DFT results

## Y2ScN3 (space group P-3m1, #164)
HSE06+SOC results
n_i(600 K): 3.5e+15 cm⁻³
n_i(900 K): 1.7e+17 cm⁻³